Within PET-MAD-S 1.6 (machine-learned potential), Pb4TeSe3 [No. 221] (-3.6% uniaxial strain along [111]) is found to have an energy difference ΔE with respect to the unstrained lattice of 3.944 meV per atom and a uniaxial stress (+ tensile, − compressive) of -1.096 GPa. CrMoN2 [No. 25] (-1% biaxial strain in the (001) plane) was studied in SevenNet-0 (machine-learned potential), where its energy difference ΔE with respect to the unstrained lattice equals 3.345 meV per atom and its mean in-plane stress (negative in compression) equals -5.678 GPa.